DFT results

1. Hf₂O₉PbSr₃ (P3̄m1): PBEsol0 theoretical smallest direct gap 6.073 eV
2. NaGaIn2Br6 (R-3): PBEsol Debye temperature from elastic constants 114.7 K